- Ge–H bond scission in GeF3-H by F⁻(aq), with 3 extra explicit water molecules and 1 M etchant, via an associative route: LC-ωPBE-D3(BJ)/SMD//B3LYP-D4 (remark: this method missed its lab check; no saddle was found, so a constrained structure stands in for it) relative Gibbs energy of TS1 (Ge-O bond forming and H transfer, 25 °C, separated reactants taken as zero) 55.8 kJ mol⁻¹
- Si-O bond-breaking step in wet etching of Hf silicate by aqueous HF plus H3O⁺ (cluster model Si(OH)3-OHf(OH)3), 3 extra explicit H2O, [preassociated etchant] = 1 M, associative mechanism: r2SCAN-D4/SMD//B3LYP-D4 (remark: this method missed its lab check; a structure keeps a stray imaginary mode; includes the metal's uptake of water; the metal may hold too few waters; forms with a further bridge, which can be much lower, were left out) relative Gibbs energy of TS1 (Si-F bond forming and H transfer, 25 °C, separated reactants taken as zero) -46.2 kJ mol⁻¹